{"compound": "intermetallic OsAl", "space_group": "Pm-3m", "system": "Cd impurity, element-rich limits at μ_i = μ_i(pure element) or where a vacancy formation energy reaches zero, other compounds neglected", "method": "optB86b-vdW on r2SCAN geometries", "remark": "the same calculation in r2SCAN missed its lab check; this route is in doubt", "Q (V_Os mechanism, equilibrium, Os-rich, from the most stable site) [eV]": 4.06, "Q (V_Al mechanism, equilibrium, Os-rich, from the most stable site) [eV]": 6.83, "Q (V_Os mechanism, equilibrium, Al-rich, from the most stable site) [eV]": 3.32, "Q (V_Al mechanism, equilibrium, Al-rich, from the most stable site) [eV]": 9.04}